First-principles data

According to HSE06, an N dangling bond (backed by three Ga) with added H near the interface of SiO2 on the polar faces of Al0.25Ga0.75N (d = 1.1 Å into Al0.25Ga0.75N, interface 2: N-polar Al0.25Ga0.75N(000-1)/SiO2) (remark: one site in one model; a lower structure may be missing; not checked against measurements) has a binding energy (positive if bound) relative to interstitial H 4.8 Å into the Al0.25Ga0.75N (Fermi level at the VBM of Al0.25Ga0.75N) of 1.62 eV, a binding energy (positive if bound) relative to interstitial H 4.8 Å into the Al0.25Ga0.75N (Fermi level at mid-gap of Al0.25Ga0.75N) of 3.47 eV and a binding energy (positive if bound) relative to interstitial H 4.8 Å into the Al0.25Ga0.75N (Fermi level at the CBM of Al0.25Ga0.75N) of 2.01 eV.